Computed values

## lutetium hafnate (C2/m)
DFT (r2SCAN) results
O 2p orbital occupancy per atom: 4.9
band center ε_2p − E_VBM of occupied O states: -1.84 eV